Computed values

r²SCAN run on bixbyite indium(III) oxide in #206, Zn–C defect pair (Zn_In–C_O), charge +3, C1 symmetry, local vibrational mode: the 3rd highest of 3, mainly a stretch of Zn-C finished: mode kinetic energy fraction on O at 1.29 Å from the defect's C = 0.35, mode kinetic energy fraction on O at 1.28 Å from the defect's C = 0.33, fraction of the mode's kinetic energy localized on the defect's C atom = 0.29, vibration angle of the defect's C atom from a ⟨100⟩ direction = 3 deg
HSE06 + Boltzmann transport with a constant relaxation time run on naldrettite (Pd₂Sb), crystal structure from r2SCAN, cell edges a, c, b in order of increasing length (remark: the same calculation in r2SCAN missed its lab check on Hall coefficients for a constant mean free path; a component's sign depends on the scattering that is assumed) finished: ordinary low-field Hall coefficient RH for B ∥ a at 295 K (negative for electrons) = -15.1 ×10⁻¹⁰ m³/C, ordinary RH at 295 K (H ∥ b, low-field limit, negative if electron-like) = 3.07 ×10⁻¹⁰ m³/C, ordinary weak-field Hall coefficient at 295 K with the field along the c axis (negative for electron-like carriers) = -6.08 ×10⁻¹⁰ m³/C, orientationally averaged weak-field ordinary Hall coefficient at 295 K = -6.04 ×10⁻¹⁰ m³/C
RPBE//rev-vdW-DF2 run on bond scission of adsorbed CH₃CH₂OH that gives CH₂CH₂OH* and H* on rhodium (111) (remark: not checked against measurements) finished: ΔE_rxn (species adsorbed separately) = 0.28 eV
transition-state theory on HSE06-D3(BJ)//r2SCAN+rVV10 run on (2×1)-reconstructed Si(100) with each dimer capped by one OH and one H (OH groups all on the same side of the row), HfCl4 adsorbed, 1.18 nm² surface unit cell (remark: not checked against measurements) finished: Arrhenius desorption activation energy of the intact molecule at 250 °C = 1.25 eV, log10 of the molecular desorption rate constant in s⁻¹ at 150 °C = 2.6, log10 of the molecular desorption rate constant in s⁻¹ at 250 °C = 5.5, log10 of the molecular desorption rate constant in s⁻¹ at 350 °C = 7.4, log10 of the molecular desorption rate constant in s⁻¹ at 450 °C = 8.8